Simulation summary

At the HSE06 level, the (10-11) facet of rhombohedral CuGaSn in R-3m, no. 166 (11.0-Å-thick slab) shows a calculated band gap of 0.0 eV.